Calculations on the (11-20) surface of LaAgO2 (P63/mmc) (3.8 Å film) with r2SCAN meta-GGA yield an electron affinity (EA) of 1.7 eV.

Calculations on Bi substituting for S in S (P3221) (1 in 27) with MACE-MPA-0+D3(BJ) (machine-learned potential) yield a substitution energy E_sub of -0.2 eV.